Relaxed structures from a DFT study of Y on Ti's site next to interstitial H in TiO2 (I41/amd)

They can include metastable forms, forms that only their symmetry keeps from distorting, and reference structures, such as a clean host or a free molecule. Many lattices were held, and may come from another functional. Learned potentials proposed many of the starting structures, and made any amorphous part.

A supercell with the defect (1 H, 48 O, 23 Ti and 1 Y atoms), relaxed in r2SCAN:
73
Lattice="0 0 -9.5809 7.5551 -7.5551 0 -9.4438 -1.8888 4.7904" pbc="T T T"
Ti 3.843 -4.736 -8.362
Ti -0.018 -0.9 -8.43
O -1.892 -0.928 -7.971
O 2.063 -4.781 -7.79
O -0.014 -1.076 -6.417
O -3.782 -0.902 -6.391
O 3.916 -4.729 -6.278
O -0.006 -4.476 -6.056
Ti 1.884 -8.509 -5.994
Ti -1.89 -0.933 -5.988
Ti -2.135 -4.727 -5.88
Ti 2.136 -4.748 -5.888
H 0.009 -3.53 -5.836
O -1.836 -6.562 -5.575
O 1.865 -6.605 -5.572
O 5.75 -6.616 -5.571
O 1.947 -2.861 -5.559
O -5.715 -2.825 -5.568
O -1.983 -2.814 -5.554
O -1.893 -8.472 -4.025
O 1.915 -8.503 -4.01
O -5.681 -4.722 -3.967
O -1.888 -0.929 -3.993
O -1.981 -4.708 -3.919
O 1.993 -4.737 -3.918
Ti -1.853 -6.599 -3.605
Ti 1.908 -6.628 -3.588
Ti 5.673 -6.605 -3.585
Ti -5.674 -2.821 -3.586
Ti -1.922 -2.799 -3.58
Ti 1.878 -2.832 -3.596
O -0.019 -2.842 -3.265
O -3.742 -6.626 -3.154
O 0.025 -6.629 -3.241
O 3.801 -6.648 -3.18
O -7.564 -2.806 -3.202
O -3.803 -2.809 -3.174
O 1.913 -6.662 -1.619
O -1.836 -6.625 -1.616
O 5.667 -6.513 -1.602
O -5.666 -2.864 -1.603
O -1.913 -2.78 -1.617
O 1.838 -2.772 -1.615
Ti -0.043 -2.852 -1.252
Ti -3.652 -6.609 -1.153
Ti 0.051 -6.632 -1.243
Ti 3.805 -6.614 -1.192
Ti -7.57 -2.84 -1.236
Ti -3.802 -2.827 -1.187
O 0.002 -4.723 -0.994
O -0.025 -8.578 -0.88
O -0.032 -0.865 -0.873
O -3.718 -4.71 -0.75
O -3.772 -0.939 -0.784
O 3.675 -4.729 -0.743
O 0.042 -6.764 0.659
O -0.002 -2.693 0.651
O -3.773 -6.607 0.808
O 3.825 -6.618 0.794
O -7.562 -2.856 0.765
O -3.797 -2.825 0.8
Ti 0.007 -8.555 1.166
Ti -3.843 -4.708 1.215
Ti -3.779 -0.939 1.204
Y -0.004 -4.732 1.253
O -1.882 -8.509 1.594
O 1.898 -8.534 1.601
O -5.695 -4.703 1.652
O -2.069 -4.715 1.789
O 0.013 -8.458 3.155
O -3.916 -4.752 3.312
Ti -1.87 -8.501 3.562
Ti -5.785 -4.723 3.654

A supercell with the defect (1 H, 48 O, 23 Ti and 1 Y atoms), relaxed in HSE06:
73
Lattice="0 0 -9.5809 7.5551 -7.5551 0 -9.4438 -1.8888 4.7904" pbc="T T T"
Ti 3.843 -4.737 -8.365
Ti -0.016 -0.899 -8.428
O -1.893 -0.923 -7.963
O 2.068 -4.776 -7.784
O -0.013 -1.055 -6.427
O -3.781 -0.919 -6.401
O 3.916 -4.717 -6.282
O -0.007 -4.497 -6.068
Ti 1.882 -8.508 -5.994
Ti -1.89 -0.933 -5.99
Ti -2.143 -4.729 -5.88
Ti 2.143 -4.746 -5.888
H 0.009 -3.558 -5.831
O -1.868 -6.562 -5.562
O 1.889 -6.606 -5.562
O 5.738 -6.616 -5.562
O -5.728 -2.821 -5.559
O 1.935 -2.861 -5.548
O -1.964 -2.814 -5.546
O -1.888 -8.473 -4.032
O 1.911 -8.502 -4.017
O -5.682 -4.72 -3.98
O -1.894 -0.929 -4.004
O -1.979 -4.707 -3.929
O 1.988 -4.736 -3.93
Ti -1.86 -6.6 -3.605
Ti 1.905 -6.625 -3.587
Ti 5.67 -6.608 -3.584
Ti -5.672 -2.819 -3.587
Ti -1.919 -2.798 -3.581
Ti 1.881 -2.83 -3.597
O -0.019 -2.835 -3.25
O 0.022 -6.628 -3.232
O 3.798 -6.643 -3.169
O -7.562 -2.81 -3.19
O -3.801 -2.809 -3.167
O -3.745 -6.625 -3.144
O 1.909 -6.651 -1.627
O -1.839 -6.631 -1.622
O 5.664 -6.534 -1.612
O -5.663 -2.871 -1.613
O -1.912 -2.781 -1.626
O 1.841 -2.787 -1.621
Ti -0.042 -2.858 -1.253
Ti 0.047 -6.628 -1.246
Ti 3.803 -6.616 -1.193
Ti -7.567 -2.834 -1.235
Ti -3.8 -2.826 -1.188
Ti -3.655 -6.612 -1.149
O -0.003 -4.721 -0.985
O -0.013 -8.58 -0.872
O -0.019 -0.861 -0.866
O -3.78 -0.94 -0.776
O -3.714 -4.709 -0.738
O 3.694 -4.729 -0.734
O 0.033 -6.764 0.649
O -0.01 -2.69 0.644
O -3.772 -6.609 0.8
O 3.821 -6.619 0.786
O -7.559 -2.854 0.76
O -3.798 -2.824 0.79
Ti 0.007 -8.551 1.166
Ti -3.84 -4.706 1.213
Ti -3.78 -0.939 1.205
Y -0.004 -4.73 1.251
O -1.884 -8.513 1.602
O 1.898 -8.529 1.612
O -5.694 -4.707 1.657
O -2.072 -4.721 1.795
O 0.013 -8.443 3.145
O -3.917 -4.728 3.306
Ti -1.871 -8.509 3.562
Ti -5.783 -4.721 3.654

A supercell with the defect (1 H, 48 O, 23 Ti and 1 Y atoms), relaxed in PBEsol:
73
Lattice="0 0 -9.5809 7.5551 -7.5551 0 -9.4438 -1.8888 4.7904" pbc="T T T"
Ti 3.841 -4.736 -8.36
Ti -0.019 -0.898 -8.43
O -1.892 -0.933 -7.971
O 2.059 -4.793 -7.792
O -0.015 -1.065 -6.418
O -3.782 -0.906 -6.392
O 3.913 -4.714 -6.28
O -0.009 -4.477 -6.068
Ti 1.885 -8.512 -5.993
Ti -1.891 -0.932 -5.988
Ti 2.132 -4.75 -5.889
Ti -2.133 -4.727 -5.88
H 0.014 -3.518 -5.838
O -1.843 -6.562 -5.573
O 1.866 -6.607 -5.57
O 5.742 -6.614 -5.571
O 1.928 -2.861 -5.561
O -5.726 -2.825 -5.566
O -1.971 -2.813 -5.553
O -1.894 -8.472 -4.026
O 1.923 -8.505 -4.01
O -5.682 -4.725 -3.967
O -1.89 -0.928 -3.995
O -1.977 -4.707 -3.919
O 1.99 -4.737 -3.921
Ti -1.856 -6.598 -3.604
Ti 1.908 -6.627 -3.588
Ti 5.672 -6.603 -3.585
Ti -5.676 -2.823 -3.586
Ti -1.922 -2.797 -3.58
Ti 1.877 -2.833 -3.597
O -0.02 -2.84 -3.263
O 0.025 -6.637 -3.241
O 3.802 -6.648 -3.179
O -7.566 -2.805 -3.201
O -3.804 -2.815 -3.174
O -3.742 -6.629 -3.15
O 1.914 -6.653 -1.619
O -1.836 -6.622 -1.615
O 5.668 -6.515 -1.605
O -5.668 -2.867 -1.604
O -1.915 -2.774 -1.617
O 1.837 -2.773 -1.617
Ti -0.045 -2.856 -1.252
Ti -3.652 -6.608 -1.152
Ti 0.053 -6.636 -1.244
Ti 3.808 -6.614 -1.192
Ti -7.572 -2.841 -1.236
Ti -3.803 -2.828 -1.189
O -0.005 -4.722 -0.991
O -0.027 -8.576 -0.877
O -0.032 -0.866 -0.871
O -3.781 -0.94 -0.783
O -3.719 -4.709 -0.749
O 3.679 -4.729 -0.743
O 0.051 -6.762 0.659
O 0.005 -2.695 0.65
O -3.772 -6.606 0.808
O 3.831 -6.619 0.793
O -7.552 -2.856 0.763
O -3.794 -2.827 0.799
Ti 0.008 -8.554 1.167
Ti -3.842 -4.707 1.216
Y -0.005 -4.73 1.25
Ti -3.78 -0.939 1.204
O -1.88 -8.513 1.592
O 1.899 -8.538 1.604
O -5.696 -4.71 1.654
O -2.067 -4.723 1.789
O 0.013 -8.45 3.155
O -3.916 -4.736 3.31
Ti -1.867 -8.503 3.562
Ti -5.786 -4.726 3.653

A supercell with the defect (1 H, 48 O, 23 Ti and 1 Y atoms), relaxed in RPBE:
73
Lattice="0 0 -9.5809 7.5551 -7.5551 0 -9.4438 -1.8888 4.7904" pbc="T T T"
Ti 3.832 -4.74 -8.357
Ti -0.023 -0.908 -8.438
O -1.888 -0.95 -7.975
O 2.048 -4.783 -7.793
O -0.015 -1.15 -6.407
O -3.779 -0.844 -6.382
O 3.911 -4.788 -6.267
O -0.01 -4.418 -6.056
Ti 1.891 -8.508 -5.996
Ti -1.887 -0.935 -5.982
Ti 2.125 -4.751 -5.887
Ti -2.135 -4.727 -5.879
H 0.005 -3.455 -5.895
O -1.762 -6.557 -5.588
O 1.799 -6.603 -5.582
O 5.801 -6.62 -5.582
O 2 -2.861 -5.569
O -5.663 -2.829 -5.579
O -2.051 -2.813 -5.557
O -1.911 -8.471 -4.009
O 1.934 -8.503 -4.009
O -1.875 -0.928 -3.975
O -5.691 -4.722 -3.946
O -1.982 -4.708 -3.908
O 1.997 -4.739 -3.899
Ti -1.846 -6.595 -3.605
Ti 1.906 -6.631 -3.59
Ti 5.677 -6.598 -3.587
Ti -5.672 -2.82 -3.584
Ti -1.923 -2.801 -3.575
Ti 1.879 -2.835 -3.598
O -0.018 -2.852 -3.281
O -3.744 -6.617 -3.168
O 0.028 -6.641 -3.245
O 3.807 -6.648 -3.196
O -7.567 -2.781 -3.218
O -3.803 -2.811 -3.174
O 1.916 -6.703 -1.612
O -1.832 -6.588 -1.606
O 5.668 -6.453 -1.591
O -5.67 -2.826 -1.592
O -1.912 -2.805 -1.601
O 1.837 -2.723 -1.611
Ti -0.038 -2.864 -1.251
Ti -3.649 -6.609 -1.165
Ti 0.06 -6.647 -1.237
Ti 3.812 -6.606 -1.194
Ti -7.576 -2.843 -1.241
Ti -3.804 -2.823 -1.184
O 0.026 -4.729 -0.998
O -0.084 -8.577 -0.889
O -0.085 -0.867 -0.878
O -3.752 -4.711 -0.765
O -3.739 -0.934 -0.794
O 3.607 -4.731 -0.745
O 0.072 -6.767 0.675
O 0.045 -2.707 0.655
O -3.764 -6.604 0.809
O 3.838 -6.616 0.8
O -7.566 -2.857 0.765
O -3.802 -2.824 0.811
Ti 0.003 -8.564 1.175
Ti -3.848 -4.714 1.209
Ti -3.777 -0.937 1.203
Y -0.013 -4.739 1.253
O -1.878 -8.498 1.594
O 1.902 -8.542 1.589
O -5.693 -4.695 1.654
O -2.07 -4.68 1.779
O 0.015 -8.509 3.17
O -3.916 -4.841 3.328
Ti -1.869 -8.498 3.571
Ti -5.786 -4.725 3.659
